RhRu3Ni2 [Pm] by r2SCAN (remark: doubtful: a missing or small moment may come from starting with too little spin, or none) -> lattice parameter a 2.669 Å, b-axis lattice constant 4.161 Å, c-axis length 6.977 Å, theoretical density 11.43 g/cc, mean nearest-neighbor separation 2.572 Å, mean nearest-neighbour (NN) distance of ruthenium for a coordination number of 12 2.618 Å
MnCuIn₂ [P4/mmm] by SevenNet-0 (machine-learned potential) -> single-crystal elastic constant C44 24.55 GPa, mixing energy relative to MnIn and CuIn in the P4/mmm structure 9.319 meV per atom, polycrystalline Poisson's ratio ν (Hill average) 0.406, longitudinal wave velocity of the polycrystalline aggregate 3.320 km s⁻¹, vt (polycrystal) 1.318 km s⁻¹, Debye temperature ΘD from the average sound velocity 171.1 K
WAlGe [I4mm] by HSE06 -> calculated electronic band gap 0.00 eV
TaMo₃S₆Se₂ [P6̄m2], chlorine atom occupying a selenium lattice site, 1 out of 8 by MACE-MPA-0 (machine-learned potential) (remark: doubtful: it includes the strain energy of another functional's geometry) -> energy of substitution -0.62 eV
NiPt₃O₈ [P3̄m1] by vdW-DF-C09 -> enthalpy of formation -0.83 eV per atom
Ba₂Sc₂Sb₂P [I4/mmm], (100) surface, thickness t = 12.3 Å by r2SCAN+SOC (remark: doubtful: it includes the strain energy of another functional's geometry) -> surface energy γ 0.66 J m⁻²
ordered PtSe₁.₄Te₀.₆ [Cm], two-dimensional structure, N = 2 layers by mBEEF (remark: doubtful) -> valence band maximum below the vacuum level 5.40 eV
ordered NbAs₀.₅P₀.₅ [Pc] by SG4 (remark: doubtful) -> calculated highest occupied to lowest unoccupied eigenvalue gap 0.108 eV
BaPbF6 [R-3] by r2SCAN -> lattice parameter a 7.426 Å, c-axis length 7.514 Å, theoretical density 6.364 g/cc, mean nearest-neighbor separation 2.174 Å, minimum interatomic distance 2.086 Å
Hf₂Si [P6̄2m], (101̄0) surface, thickness t = 6.3 Å by vdW-DF2 -> density of states within about 0.2 eV of the Fermi energy 1.363 states/eV per atom
Hf2MnRh, (110) film, about 9 Å thick, with Cu for the outermost Mn by PBEsol -> mean nearest-neighbor separation 2.682 Å, out-of-plane distance between the outermost atoms 6.819 Å, shortest interatomic distance between a substituted site and the remainder of the film 2.690 Å
Ba2MgSn6 [P-3m1], (10-10) surface, 18.0 Å film by r2SCAN+rVV10+SOC (remark: doubtful) -> density of states within about 0.2 eV of the Fermi energy 0.289 states/eV per atom
Al6Te7Se [Pm] by rev-vdW-DF2 -> enthalpy of formation -0.40 eV per atom
Ba₂HfSe₄ [I4/mmm] by HISS -> calculated electronic band gap 1.47 eV
Y₃PSe₂ [P3̄m1], (101̄0) surface, thickness t = 13.8 Å by r2SCAN+D3(BJ) -> surface energy γ 1.41 J m⁻²
ZrMo3S8 [Imm2] by r2SCAN+D3(BJ) -> lattice parameter a 3.253 Å, b-axis lattice constant 24.44 Å, c-axis length 5.678 Å